crystal & case & method & remark & Hf 4f7/2 BE shift from the substrate signal [eV] \\
\hline
hydroxylated (001) face of monoclinic-phase HfO$_{2}$ bearing 7.6 bridging OH groups per square nanometer & surface Hf atom (bonded to 6 O, and to O of the adsorbate; 1.1 Å below the adsorbate-free surface's top heavy atom) beside reacted hexafluoroacetylacetone (enol) (split into C5HF6O2 (on Hf) and H (on O)), surface coverage 0.95 nm⁻² & PBEsol ΔSCF on r2SCAN+rVV10 geometries & its lab check passed, but had no case like this; other products may be lower; less sure for a transition metal in a compound & 0.42 \\